Computed values

MoP2 (molybdenum diphosphide) [Cmc21] by r²SCAN → optical reflectivity R at 450 nm 47 %, optical reflectivity R at 550 nm 48 %, optical reflectivity R at 633 nm 47 %, optical reflectivity R at 650 nm 47 %
Zn2RhHf [Pmmn] by r²SCAN → optical reflectivity R at 450 nm 53 %, optical reflectivity R at 550 nm 53 %, optical reflectivity R at 633 nm 52 %, optical reflectivity R at 650 nm 52 %
GaV4C2P [P-6m2] by r²SCAN → optical reflectivity R at 450 nm 47 %, optical reflectivity R at 550 nm 53 %, optical reflectivity R at 633 nm 51 %, optical reflectivity R at 650 nm 50 %
AlNi6W [P4/mmm] by r²SCAN → optical reflectivity R at 450 nm 63 %, optical reflectivity R at 550 nm 61 %, optical reflectivity R at 633 nm 67 %, optical reflectivity R at 650 nm 67 %
Al5Ru6Sc [Immm] by r²SCAN → optical reflectivity R at 450 nm 38 %, optical reflectivity R at 550 nm 30 %, optical reflectivity R at 633 nm 48 %, optical reflectivity R at 650 nm 55 %
BiPtCa4 [C2/c] by r²SCAN → optical reflectivity R at 450 nm 36 %, optical reflectivity R at 550 nm 36 %, optical reflectivity R at 633 nm 34 %, optical reflectivity R at 650 nm 35 %
Sn4Pt [P4/nbm] by r²SCAN → optical reflectivity R at 450 nm 67 %, optical reflectivity R at 550 nm 70 %, optical reflectivity R at 633 nm 70 %, optical reflectivity R at 650 nm 70 %
Y4Pd3Sn [Pmm2] by r²SCAN → optical reflectivity R at 450 nm 44 %, optical reflectivity R at 550 nm 49 %, optical reflectivity R at 633 nm 52 %, optical reflectivity R at 650 nm 54 %
Sc3CuAl3Si2 [P-62m] by r²SCAN → optical reflectivity R at 450 nm 53 %, optical reflectivity R at 550 nm 55 %, optical reflectivity R at 633 nm 55 %, optical reflectivity R at 650 nm 54 %
Au9BaSb2 [R-3m] by r²SCAN → optical reflectivity R at 450 nm 55 %, optical reflectivity R at 550 nm 56 %, optical reflectivity R at 633 nm 62 %, optical reflectivity R at 650 nm 63 %
In2RhBa2 [C2/m] by r²SCAN → optical reflectivity R at 450 nm 46 %, optical reflectivity R at 550 nm 50 %, optical reflectivity R at 633 nm 55 %, optical reflectivity R at 650 nm 55 %
Sr2RuRh3Si4 [P-4m2] by r²SCAN → optical reflectivity R at 450 nm 40 %, optical reflectivity R at 550 nm 43 %, optical reflectivity R at 633 nm 45 %, optical reflectivity R at 650 nm 45 %
RuVGe [P-3m1] by r²SCAN → optical reflectivity R at 450 nm 54 %, optical reflectivity R at 550 nm 52 %, optical reflectivity R at 633 nm 54 %, optical reflectivity R at 650 nm 55 %
Au8InAl2 [C2/m] by r²SCAN → optical reflectivity R at 450 nm 64 %, optical reflectivity R at 550 nm 70 %, optical reflectivity R at 633 nm 74 %, optical reflectivity R at 650 nm 75 %
In4Pt2Ni [R-3m] by r²SCAN → optical reflectivity R at 450 nm 55 %, optical reflectivity R at 550 nm 63 %, optical reflectivity R at 633 nm 65 %, optical reflectivity R at 650 nm 65 %
TiInBa2O6 [Fm-3m] by r²SCAN → optical reflectivity R at 450 nm 11 %, optical reflectivity R at 550 nm 9 %, optical reflectivity R at 633 nm 6 %, optical reflectivity R at 650 nm 6 %